First-principles data

r2SCAN-D4//ωB97X-D3(BJ) predicts that dissociative ionization of gas-phase CFCl₃ by electron impact to give CFCl₂⁺ + Cl + 2e⁻ has a thermochemical threshold at 0 K of 11.25 eV. PBEsol on r2SCAN geometries gives the (0001) I3 (T2) stacking fault in cadmium sulfide (P6₃mc, #186) (remark: not checked against measurements) a planar fault energy of 7.3 mJ/m². HSE06-D3(BJ) on r2SCAN+rVV10 geometries gives one H₂ molecule on a suspended pristine bilayer of hexagonal SiO₂ (remark: r2SCAN+rVV10 missed its lab check on the few such cases measured) a physical adsorption energy (negative = energetically favorable) of -0.062 eV and an energy at the in-pore minimum relative to the free gas of -0.093 eV. LAK on r2SCAN geometries gives an O atom (bonded to 2 In, 1 Ga and 1 Zn; to 1 In, 1 Ga and 1 Zn without the defect; 3.07 Å from the defect) at an O vacancy (charge +2; the missing O was bonded to 2 In and 1 Ga; nearest metals In at 2.2 Å, In at 2.5 Å, Ga at 3.0 Å, Ga at 3.1 Å and In at 3.3 Å) in a-InGaZnO (In:Ga:Zn = 3:1:2) (remark: such values missed their lab check; a learned potential made the glass; includes a lasting rearrangement of the glass; the sign means little, as η is near 1) a NQCC C_Q for ¹⁷O of -1.84 MHz.